First-principles data

cubic HfNi2O4 (space group #227)
functional: r²SCAN+U
maximum on-site magnetic moment: 1.71 μB
saturation magnetization: 0.59 T
lowest energy among non-FM spin configurations, referenced to FM: 1 meV per magnetic atom